First-principles data

crystal	case	theory	remark	result
a free-standing (100) film of 6 cation layers cut from antipolar orthorhombic (Pbca) HfO2	indexed on a 10.0 × 5.2 × 5.0 Å cell, with 1 × (O added as a peroxide) on each face per 26 Å² cell	one-shot HSE06 on r2SCAN+rVV10 orbitals and geometries	not checked against measurements; the bare film is only metastable	adsorption energy per O atom as peroxide, relative to the bare film and O<sub>2</sub> (negative if favorable) 0.245 eV; ionisation potential shift relative to the clean slab (measured from the bulk valence band maximum, averaged over the two faces) -0.04 eV
free-standing Hf<sub>0.5</sub>Zr<sub>0.5</sub>O<sub>2</sub> slab (parent phase: polar orthorhombic Pca21, orientation: (011), cation layers: 8)	P<sub>s</sub> along c, interleaved Hf and Zr atomic layers, H⁺(ads) on the negative surface and OH⁻(ads) on the positive, 2 each per 37 Å² cell	one-shot HSE06 on r2SCAN+rVV10 orbitals and geometries	not checked against measurements; includes the effect of the field from its faces' net charge; the bare film is only metastable; it may have no barrier to the lower form; only metastable	E<sub>ads</sub> per charge pair put on the faces of the bare film by taking up H<sub>2</sub>O (negative if favourable) -1.339 eV
a free-standing (011) film of 8 cation layers cut from polar orthorhombic (Pca21) ZrO2	polar axis c, with 3 HCl taken up on each face per 38 Å² cell	LDA on r2SCAN+rVV10 geometries	not checked against measurements; includes the effect of the field from its faces' net charge; the bare film is only metastable; it may have no barrier to the lower form; only metastable	energy of adsorption on the initially bare film, per HCl (negative when energetically favoured) -1.734 eV